amorphous InGaZnO4, O atom (neighbours Ga at 1.96 Å (which has 4 O), Ga at 2.00 Å (4 O), Ga at 2.02 Å (5 O), In at 2.17 Å (5 O); 2.41 Å from the defect) at an O vacancy (charge +2; the missing O was bonded to 1 In, 2 Ga and 1 Zn; nearest metals In at 2.3 Å, Zn at 2.3 Å, Ga at 2.4 Å, Ga at 2.7 Å and Ga at 2.9 Å) by r2SCAN (remark: such values missed their lab check; a learned potential made the glass; includes a lasting rearrangement of the glass) => quadrupole coupling C_Q of ¹⁷O -2.95 MHz, field-gradient asymmetry η 0.07
one additional H atom incorporated in an amorphous TaN matrix, not ZPE-corrected, mean across cells by PBEsol on rescaled r2SCAN geometries (remark: not checked against measurements; a learned potential made the glass) => solution energy at the most stable site (per atom, from H2 gas) -0.44 eV
(001)-oriented o-ZrO2 (Pca2_1) between two shorted LaNiO3(001) electrodes terminated by NiO2 planes, 8 cation planes thick, cubic perovskite LaNiO3 strained to fit the film, abrupt single-domain model, polarization counted from cubic fluorite by HSE06 band edges on the r2SCAN+rVV10 line-up (remark: this method missed its lab check; the electrode is strained by up to 5.7%; an electrode reconstructed; carriers spilled into the film in r2SCAN+rVV10, so barriers and fields reflect a pinned band edge, not the interface) => electron barrier (interface that the polarization points away from) 4.85 eV, electron barrier (interface that the polarization points toward) 4.45 eV, hole barrier (interface that the polarization points away from) 0.71 eV, hole barrier (interface that the polarization points toward) 1.10 eV
gaseous ZnEt2(SMe2), name: (dimethyl sulfide)diethylzinc by ωB97X-D3(BJ) => zero-point energy 5.644 eV